Simulation summary

PBEsol predicts that Al₂GaP₂As (#119) (+3% isotropic strain within the (001) plane) has an average volume per atom of 21.7 Å³ per atom.
SevenNet-0 (machine-learned potential) predicts that IrDySi₃ (#107) (remark: without LO-TO splitting) has a highest optical phonon frequency at Γ of 395 cm⁻¹.
r2SCAN+D3(BJ) predicts that α-Bi₂SeO₅ (+1.6% isotropic strain within the (100) plane) has a calculated min. direct gap of 3.430 eV.
r2SCAN predicts that Ag2Cu2TiTe4 (I-42m) (+0.75% biaxial strain in the (001) plane) has a calculated min. direct gap of 1.234 eV.
r2SCAN+D3(BJ) gives BeCsBrCl₂ (#9) (uniaxial strain ε = +2.4% along [100]) an average volume per atom of 29.8 Å³ per atom.
PET-OMat-S (machine-learned potential) predicts that Ni₂HfSi₂ (#139) (remark: without LO-TO splitting) has a highest optical phonon frequency at Γ of 504 cm⁻¹.
PET-OMat-S (machine-learned potential) gives GaTlCs₂Se₆ (#8) a Hill shear modulus of 4.32 GPa, a VRH Young's modulus of 11.69 GPa, a ν_H of 0.351, a longitudinal wave speed c_L in a polycrystal of 2.023 km/s, an isotropic aggregate V_S of 0.969 km/s and a Debye characteristic temperature from elastic data of 97.75 K.
PBEsol gives Lu₂Si₂S₇ (#12) a ΔH_f of -1.15 eV/atom.
HSE06 gives Lu3CuO6 (P-1) (+3% uniaxial strain along [100]) an average volume per atom of 12.4 Å³ per atom.
rev-vdW-DF2 gives SnY₂La (#123) a ΔH_f of -0.33 eV/atom.
r2SCAN gives AuAl2S3I (Cm) a ρ of 4.648 g/cm³, an average nearest-neighbour interatomic distance of 2.316 Å, a cell length a of 12.87 Å, a b-axis length of 3.760 Å, a c-axis lattice parameter of 7.106 Å and a ∠(a, c) of the conventional cell of 99.86 deg.
LDA gives ordered Ta₀.₅Nb₀.₅C (#187) a ΔH_f of -0.43 eV/atom.
r2SCAN predicts that Ag2Ni2AsP (P4mm) has a ρ of 8.096 g/cm³, an average nearest-neighbour interatomic distance of 2.394 Å, a cell length a of 3.858 Å, a c-axis lattice parameter of 6.049 Å and a mean distance between the Ag site and its first-shell neighbors of 2.904 Å.
r2SCAN+D3(BJ) predicts that Al₈CdCaO₁₄ (#5) (uniaxially strained by +1.5% along [010], zero transverse strain) has an average high-frequency dielectric constant of 2.779 and a n_∞ (orientational average) of 1.667.
r2SCAN+rVV10+SOC predicts that KHg2AlS4 (I222) (at 1.5 GPa) has an average volume per atom of 23.9 Å³ per atom.
PET-MAD-S 1.6 (machine-learned potential) gives ordered Sn₀.₁Ge₀.₃Si₀.₆ (#44) ((100)-plane biaxial strain: +3%, cell clamped out of plane) a frequency of the lowest Γ-point optical mode (negative values denote imaginary frequencies) of 62.85 cm⁻¹.
r2SCAN gives Pb₂CuAs₃ (#9) (+3% isotropic strain within the (010) plane) (remark: without LO-TO splitting) a highest optical phonon frequency at Γ of 216 cm⁻¹.
MACE-MPA-0 (machine-learned potential) gives PbSnCd₂Ge₂P₂As₂ (#1) (+0.8% isotropic strain within the (100) plane) (remark: without LO-TO splitting) a highest optical phonon frequency at Γ of 283 cm⁻¹.
r2SCAN predicts that OsTaLiGe (#216) has a ΔH_f of -0.42 eV/atom.
PBEsol gives CsAt (#221) an average high-frequency dielectric constant of 3.876, a n_∞ (orientational average) of 1.969 and a refractive index difference n_e − n_o of 0.000.
r2SCAN gives SnGe12Si3 (P3m1) (+3% biaxial strain in the (0001) plane) a cell length a of 4.129 Å, a c-axis lattice parameter of 26.15 Å, a ρ of 4.621 g/cm³, an average nearest-neighbour interatomic distance of 2.461 Å, a shortest bond length from Si to its first coordination sphere of 2.399 Å and a longest Si bond length in the first coordination shell of 2.498 Å.
HSE06 gives AuSnSb (F-43m) an average volume per atom of 26.0 Å³ per atom.
EAM (force field) predicts that AuPd₅ (#123) has a bulk modulus of 187 GPa.
LDA predicts that defect chalcopyrite Al₂ZnTe₄ has an effective mass of electrons of 0.31 m_e.
r2SCAN gives MgCdIn4O8 (F-43m) a calculated min. direct gap of 2.109 eV.
r2SCAN gives Hg₂Cd₂Se₃S (#5) (remark: doubtful: the gap is so narrow that the bands may be inverted) an effective mass of electrons of 0.03 m_e.
r2SCAN gives NaInF2Cl2 (P4/mmm) a directional harmonic mean hole mass ⟨1/m_h*⟩⁻¹ of 0.847 m_e and a median optical transition energy of 10.23 eV.
LDA predicts that GaAlIn₂Se₄ (#8) has a directional harmonic mean hole mass ⟨1/m_h*⟩⁻¹ of 0.424 m_e.
SCAN+rVV10 gives FeNb₅ (#65) a density of states N(E) averaged over approximately E_F ± 0.2 eV of 0.702 states/eV per atom.
PBEsol predicts that ordered Cd₀.₆Mg₀.₄Te (#44) has a frequency of the lowest Γ-point optical mode (negative values denote imaginary frequencies) of 29.55 cm⁻¹, an orientation-averaged phonon thermal conductivity at 300 K of 3.770 W m⁻¹ K⁻¹ and a directionally averaged lattice thermal conductivity at 300 K without isotope scattering of 3.823 W m⁻¹ K⁻¹.
PBEsol gives V₂Hf₂C₃N (#47) a density of states N(E) averaged over approximately E_F ± 0.2 eV of 0.396 states/eV per atom, a Hill shear modulus of 190.4 GPa, a VRH Young's modulus of 461.8 GPa, a ν_H of 0.213, a longitudinal wave speed c_L in a polycrystal of 7.225 km/s and an isotropic aggregate V_S of 4.364 km/s.
LDA gives CoPtNiAl3 (P4mm) a density of states N(E) averaged over approximately E_F ± 0.2 eV of 0.475 states/eV per atom.